Simulation summary

[DFT (r2SCAN)] cubic Ag3Pt [Pm-3m]: formation energy = -0.02 eV per atom
[DFT-PBEsol] cubic Cs4S4Sn [P-43m], +3.6% (001) biaxial strain, out-of-plane dimension fixed: lowest optical phonon at the zone centre (negative if imaginary) = 21.14 cm⁻¹, mean electronic relative permittivity = 3.669, long-wavelength refractive index (mean over directions) = 1.915, birefringence (extraordinary less ordinary index) = 0.028
[DFT (LDA)] orthorhombic ordered In0.5Ga0.5Se0.25Te0.75 [Fmm2]: longest distance from Ga to its first shell of neighbours = 2.638 Å
[DFT-PBE] GaIn5Se6, two-dimensional crystal, in-plane ε_xx = ε_yy = +1.2%: electron affinity = 4.63 eV
[DFT-PBEsol] monoclinic CrCuHfSe4 [P2/m]: volume = 19.5 Å³ per atom
[PBE0] tetragonal ordered Rb0.5K0.5Br0.5I0.5 [P4/mmm]: calculated band gap = 5.72 eV
[DFT-PBEsol] S3Sb2, two-dimensional crystal, uniaxial ΔL/L_0 = +2% along the in-plane direction orthogonal to a shortest lattice vector: mean electron effective mass = 0.21 electron masses
[DFT-PBE] orthorhombic GaN4Sc2Y [Imm2]: mean electron effective mass = 0.24 electron masses
[PET-OMat-S+D3(BJ) (machine-learned potential)] trigonal GaGeHSr [P3m1], +2% (10-10) biaxial strain, out-of-plane dimension fixed: lowest optical phonon at the zone centre (negative if imaginary) = 113.7 cm⁻¹
[PET-OMat-S (machine-learned potential)] hexagonal RhSn [P6_3/mmc] (remark: without LO-TO splitting): highest zone-center phonon frequency = 189 cm⁻¹
[DFT-PBE] rhombohedral Li8O6V [R-3], under biaxial strain of -1% in the (0001) plane: lattice constant a = 5.314 Å, lattice constant c = 15.07 Å, density = 2.737 g/cm³, mean distance to the nearest neighbour = 1.915 Å, shortest distance from Li to its first shell of neighbours = 1.875 Å, longest distance from Li to its first shell of neighbours = 2.487 Å
[PET-OMat-S (machine-learned potential)] monoclinic Cu2NiSn [Pm], +4.5% shear, axes [001] and [010]: energy relative to the unstrained cell = 4.221 meV/atom, shear stress = 2.074 GPa